Crystal; Space group; Theory; Calculated density [g/cm^3]; E_hull (compound itself excluded from the hull) [meV per atom]; Cohesion energy [eV/atom]; experimental value
stannite copper cadmium germanium sulfide; -; r²SCAN; 4.62; -5; 3.59; Cu2CdGeS4 (wurtz-stannite, Pmn21): density 4.595 g/cm³ (300 K, X-ray)
ZnGeTeO₆; P312; r²SCAN; 6.19; 9; 4.17; -
CdSiAsP; Cc; r²SCAN; 4.54; 3; 3.24; -
Be₂Si₂AsP₃; C2; r2SCAN+rVV10; 2.93; 4; 4.30; -